Calculated properties

With r2SCAN+D4, we obtain for the (0001) surface plane of cupric telluride (CuTe) (R-3m, No. 166) an E_surf of 0.29 J/m2.